| Compound | Symmetry | Case | Method | Remark | Result |
|---|---|---|---|---|---|
| pristine Ru(0001) against a methylated amorphous SiO₂ model of SiOCH bearing 2.8 Si-CH₃ and 1.4 OH groups per nm² | - | initial uptake of bis(acetylacetonato)dicarbonylruthenium after the inhibitor aniline (100 Pa; a full layer wherever it stays), precursor at 10 Pa | transition-state theory on rev-vdW-DF2//r2SCAN+rVV10 (no better than guessing on published processes) | this method missed its lab check on sticking probabilities; first steps on ideal surfaces, not a film's selectivity; one patch of a glass that a learned potential made; the limits are for a further step that takes 1 s or no time; the slab may have a lower form; this approach missed its lab check on selectivity; uptake on Ru(0001) may be too high; uptake on SiOCH is rough | lower limit of log10 of the uptake-rate ratio Ru(0001)/SiOCH at 350 °C 7.9; upper limit of log10 of the uptake rate on Ru(0001) over that on SiOCH at 350 °C 10.7 |
| amorphous phase of In-Ga-Zn-O with 1:3:2 cation stoichiometry | - | O atom (bonded to 1 In and 2 Ga at 1.84 to 2.11 Å), defect-free, quenched sample 1 | HSE06 on r2SCAN geometries | such values missed their lab check; a learned potential made the glass | ¹⁷O C_Q 5.24 MHz |
| N₂H₄ on 4H-polytype SiC(0001) whose top Si atoms each carry one H | - | coverage 1.02 per nm², intact | HSE06-D3//r2SCAN+rVV10 | not checked against measurements | binding energy to the surface (negative if bound) -0.23 eV |
| clean CoSi₂(111) surface with Si–Co–Si trilayer termination | - | C atom (in C8H21N2Si; bonded to N and 3 C; C-N 1.48 Å, C-C 1.52 to 1.53 Å) of reacted SiH2(NHtBu)2 (split into C8H21N2Si (on Co and Si) and H (on Co and Si)), coverage 0.91 per nm² | r2SCAN ΔSCF on r2SCAN+rVV10 geometries | its lab check passed, but had no case like this; other products may be lower; the hole is probably overscreened in this small cell; a charge-transfer final state, so the main line may lie higher | C 1s binding energy (referenced to the Fermi level, calibrated to one measured line) 286.11 eV |
| Langmuir–Hinshelwood reaction between TiBr₄* and H* giving TiBr₃* and HBr* on Si-terminated TiSi(210) (axis convention b < c < a) | - | - | r2SCAN+rVV10//rev-vdW-DF2 | this method puts whole depositions too far uphill | reaction energy with each species adsorbed separately 0.98 eV |
| a free-standing (0001) film of 3 cation layers cut from wurtzite (P63mc) AlN | - | bare, faces named by its polarization as cut | HSE06 on r2SCAN+rVV10 geometries | not checked against measurements; the film left that phase as it relaxed, and what it became depends on the search | surface excess energy per unit area relative to the parent crystal, averaged over both sides 1.774 J/m²; total energy minus that of bulk wurtzite (B4, P63mc) 614.9 meV per cation; vacuum-level shift on going from the negatively to the positively polarised face 0.00 eV |
| the aqueous equilibrium [Bi(H2O)8]³⁺ + CH2N5⁻ ⇌ [Bi(CH3N5)(OH)(H2O)5]²⁺ + 2 H2O | - | ligand, in any protonation state: 5-aminotetrazolate | ωB97M-V/C-PCM//B3LYP-D4 with no outer waters | the same calculation in ωB97M-V/SMD missed its lab check | log₁₀ K_bind (25 °C) 16.7 |
| the transition state of the gas-phase reaction MoOCl4 + SiH(OSiH3)3 → MoH(OSi(OSiH3)3)Cl4 | - | singlet path; second reactant: a molecular model of a hydride; surface modeled: silica | ωB97X-D3(BJ) | - | imaginary-mode wavenumber (magnitude) 290 cm^-1; r(Mo–Si) for the extra bond linking the two reactants 2.87 Å; Mo-Si Mayer bond order (extra bond between the reactants) 0.26; Hirshfeld charge of the first reactant fragment -0.12 e |
| reactant complex of the gas-phase protolysis MoH2Cp2 + HCl → MoHCp2Cl + H2 | - | singlet | r2SCAN-D4//ωB97X-D3(BJ) | not checked against measurements | ΔH(298 K) relative to separated reactants -37.0 kJ mol⁻¹ |
| Si | - | zinc at a substitutional site, charge -2, no free-carrier scattering, 1e20 defects/cm³ | PBEsol (partly with r2SCAN force constants) + T-matrix and Boltzmann transport | the same calculation in r2SCAN missed its lab check on dopants that give free carriers | avg. phonon-defect scattering rate (ΔIFC only, f = 1 THz) 0.065 ns⁻¹; avg. phonon-defect scattering rate (ΔIFC only, f = 1.5 THz) 0.35 ns⁻¹; avg. phonon-defect scattering rate (ΔIFC only, f = 2 THz) 1.3 ns⁻¹; avg. phonon-defect scattering rate (ΔIFC only, f = 3 THz) 65 ns⁻¹; avg. phonon-defect scattering rate (ΔIFC only, f = 4 THz) 100 ns⁻¹; avg. phonon-defect scattering rate (ΔIFC only, f = 6 THz) 64 ns⁻¹ |
| alpha-AlF₃ (01-12) slab with one surplus AlF₃ formula unit on the surface | - | reaction Al(acac)* + F* + Sn(acac)2(g) → Al(acac)2* + SnF(acac)(g) at the added Al atom (originally bonded to 5 F), 1.92 nm² cell | r2SCAN+rVV10 | not checked against measurements; a state may be metastable | reaction energy of ligand uptake -0.80 eV |
| wurtzite ZnO | P63mc | interstitial N, charge +2, spin 1/2, about Cs symmetry, nucleus: Zn with 3 O at 1.92 to 1.93 Å, 2.92 Å from the atom with the most spin, mean of 2 alike | HSE06 hybrid DFT | this charge is never the stable one; the isotropic part lacks core polarization | ⁶⁷Zn isotropic hyperfine interaction A_iso 3.94 MHz; axial hyperfine parameter b(⁶⁷Zn) (where A∥ = a + 2b) 0.56 MHz |